Simulation summary

| formula | space group | theory | volume [Å³ per atom] |
|---|---|---|---|
| Mg3LuTe4 | Cmmm, #65 | PBEsol | 26.6 |